Ba3Zr2O7 (I4/mmm) by hybrid DFT (HSE06) → computed band gap 4.71 eV